Computed values

the study of adsorption in BEEF-vdW (on RPBE's structures) run on Hf2TaSi2(211) surface in P4/mbm finished: spread of the adsorption energy of H over BEEF-vdW's ensemble = 0.06 eV